Q: What does HISS give for ZrTi$_{2}$N$_{4}$ in Cmcm?
A: The near-Fermi-level density of states (DOS, window half-width ≈ 0.4 eV) is 0.015 states/eV per atom.